Calculated properties

r2SCAN gives the nearest metal to an H on metal at an O vacancy holding one H (charge -1; with two electrons trapped on metals) in a-InGaZnO4 obtained at a quenching rate of 3 K ps⁻¹ (remark: such values missed their lab check, which had only other elements; a learned potential made the glass; some sites may ionize in a larger cell; most sites are probably less stable than at charge +1) a mean magnitude of the ¹¹⁵In quadrupolar coupling constant C_Q over 6 sites where that atom is In of 281 MHz, a minimum magnitude of the ¹¹⁵In quadrupolar coupling constant C_Q over 6 In sites of 169 MHz, a largest absolute ¹¹⁵In quadrupole coupling constant C_Q among 6 sites where the atom is In of 355 MHz and a spread (1 s.d.) in the absolute value of the nuclear quadrupole coupling constant C_Q of ¹¹⁵In among 6 sites where the atom is indium of 68 MHz.
PBEsol at r²SCAN's lattice predicts that a defect pair of a boron dopant on a gallium site and a missing nitrogen atom in wurtzite gallium(III) nitride in P63mc (charge +3, Cs symmetry, local vibrational mode: the highest of 9) has a harmonic frequency ω of 956 cm⁻¹.
r²SCAN+rVV10 with HSE06 band edges gives a bismuth dopant on a magnesium site in Mg3CdTe4 in P-43m (ordered alloy, under the most favorable growth conditions for the defect, Δμ_Bi = 0 eV and Δμ_Mg = -1.61 eV relative to the elemental phases) (remark: not checked against measurements) a ΔEf(q = +2) with the Fermi energy at the VBM of -0.35 eV, a ΔEf(q = +1) with the Fermi energy at the VBM of -0.36 eV, a ΔEf(q = 0) with the Fermi energy at the VBM of 1.52 eV, a ΔEf(q = -1) with the Fermi energy at the VBM of 3.91 eV, a ΔEf(q = -2) with the Fermi energy at the VBM of 6.99 eV and a ΔEf(q = -3) with the Fermi energy at the VBM of 10.24 eV.
TASK gives C on O's site with added H near the interface of amorphous SiO2 on amorphous InGaZnO4 (model 2) (3.4 Å deep in a-InGaZnO4, measured from interface 2) (remark: one site in one model; the glass itself may hold the carrier; the passivant doesn't stay bonded at the defect; includes a wider rearrangement of the stack; an unsure charge correction; the same calculation in HSE06 missed its lab check) a Fermi level above the amorphous InGaZnO4 VBM at which charge states +7 and -1 have equal formation energy of 1.53 eV.
transition-state theory on HSE06-D3(BJ)//r²SCAN+rVV10 predicts that the etch step (*C)2(*CH)CH + CH3(g) → (*C)2(*CH)C• + CH4(g) (CH3• taking H) on diamond(100)-(2×1), with one H on each dimer atom (1.01 nm² cell) (remark: this method missed its lab check on barriers; semilocal DFT tends to lower or remove radicals' barriers) has a log10 of the reaction rate per free site in s⁻¹ from the gas phase at 1 Torr and 25 °C of -1.3, a log10 of the reaction rate per free site in s⁻¹ from the gas phase at 1 Torr and 250 °C of 0.8, a log10 of the reaction rate per free site in s⁻¹ from the gas phase at 1 Torr and 600 °C of 2.2 and a log10 k (k in s⁻¹, reaction from the adsorbed state, 25 °C) of 4.5.
transition-state theory on PBEsol with r²SCAN+rVV10's prefactor predicts that a single Mn adatom on Ta(110) with both in-plane lattice constants reduced by 1.5% (remark: not checked against measurements) has a surface-diffusion hop rate per path, lowest-barrier direction, 25 °C of 1.8e+06 s⁻¹, a surface-diffusion hop rate per path, lowest-barrier direction, 100 °C of 3.1e+07 s⁻¹, a surface-diffusion hop rate per path, lowest-barrier direction, 250 °C of 7.9e+08 s⁻¹ and a surface-diffusion hop rate per path, lowest-barrier direction, 400 °C of 4.8e+09 s⁻¹.
BEEF-vdW on rev-vdW-DF2 geometries gives an ordered monolayer of the phosphonic acid C6H2F5O3P (R-PO(OH)2 → RPO3H* + H*, R = pentafluorophenyl, H* on a surface anion) on bare wurtzite ZnO(10-10) (remark: not checked against measurements; a small difference, which magnifies errors; at one density or more, protons moved, so the layer isn't quite the equation's product) a reaction energy ΔEr per molecule inserted into the monolayer (from 2.39 to 2.98 molecules/nm², negative if downhill) of -3.2 eV and a reaction energy ΔEr per molecule inserted into the monolayer (from 2.98 to 3.98 molecules/nm², negative if downhill) of -1.1 eV.
r2SCAN predicts that a gold dopant on a zirconium site in monoclinic zirconium oxide (charge -3, atom: Zr with 7 O at 1.97 to 2.39 Å and 1 Au at 2.84 Å, 2.8 Å from the defect) has a ground-state q_Bader(Zr) of 2.61 e and a Zr Bader charge variation ΔQ with respect to the perfect lattice of -0.05 e.
HSE06 + one-dimensional multiphonon theory gives a rhodium interstitial in zinc-blende gallium(III) arsenide in F-43m (total magnetic moment 2 μB for q = +1 and 1 μB for q = 0) (remark: from an extrapolated curve; other routes probably dominate; such values missed their lab check badly, and real capture can be far faster) a direct non-radiative multiphonon capture cross-section for holes at room temperature, defect initially in charge state 0 of 2.6e-19 cm², a direct non-radiative multiphonon capture cross-section for holes at 150 K, defect initially in charge state 0 of 4.9e-22 cm², a direct non-radiative multiphonon capture cross-section for holes at 450 K, defect initially in charge state 0 of 6.3e-18 cm², a hole capture coefficient Cp at room temperature by direct multiphonon capture, initial charge state 0 of 4e-12 cm³/s and a local Arrhenius activation energy of the cross-section for capturing a hole at charge 0, near 300 K of 0.22 eV.
ωB97X-D3(BJ) gives the transition state of the gas-phase oxidative addition Rh(EtCp)(CO) + CH4 → RhH(EtCp)(CH3)(CO) (singlet path, step 2 of 2) an imaginary frequency ν‡ (absolute value) of 848 cm⁻¹ and a Hirshfeld partial charge summed over the first reactant's atoms of 0.06 e.
CCSD(T)//ωB97X-D3(BJ) predicts that the gas-phase ligand exchange SiH3F + BH3 → SiH4 + BH2F (remark: not checked against measurements) has an activation enthalpy at 298 K relative to the separated reactants on the singlet surface of 55.4 kJ mol⁻¹.
TASK on r²SCAN geometries gives 3C-SiC (F-43m) with S on 1.56% of the Si sites (7.6×10²⁰ cm⁻³) (periodic array of neutral dopants, at the undoped r2SCAN lattice, site symmetry -43m, no spin-orbit coupling) (remark: not checked against measurements; another form is close in energy, and other methods may prefer it) a band velocity at the Fermi surface normalized to the undoped band's (corrected for the dopant array's band folding) of 0.94, an unfolded-band spectral weight at kF of 83 %, a S character of the band at the Fermi surface of 12 % and a projection of the pristine host band onto the atom the dopant replaces, at the Fermi surface of 1.1 %.